amorphous SiCN:H with a hydrogen content of 39 at.% (simulation cell Si36N22C28H54), reaction Si-C + CH3OH → Si-OCH3 + H-C of one molecule with one Si-C bond, in the product state for a single 1.92 Å bond selected for its low transition-state energy, attacked Si coordinated by 2 N and 2 C, leaving C by 1 H and 3 Si at 93°, 102° and 146° to that bond | r2SCAN+rVV10 (remark: the glass is a bond-switching model) | Bader atomic charge Q of the attacked silicon centre 3.00 e | QTAIM charge of the leaving C atom -1.56 e | net atomic charge of the molecule's O from Bader analysis -1.39 e | atoms-in-molecules (AIM) net charge of the transferred hydrogen 0.12 e
methyl-terminated OSG (SiCOH) with Me/Si ≈ 0.67 (Si27C18O45H54 cell), reaction Si-CH3 + HBr → Si-Br + CH4 of one molecule with one Si-CH3 bond, one representative 1.83 Å Si–C bond, first shell of attacked Si: 3 O + 1 C, of leaving C: 3 H + 1 Si at 109°, 110° and 113° from the bond, values at the reaction saddle point | r2SCAN+rVV10 (remark: the glass is a bond-switching model; other bonds change too) | Bader atomic charge Q of the attacked silicon centre 3.15 e | QTAIM charge of the leaving C atom -0.44 e | net atomic charge of the molecule's Br from Bader analysis -0.63 e | atoms-in-molecules (AIM) net charge of the transferred hydrogen 0.02 e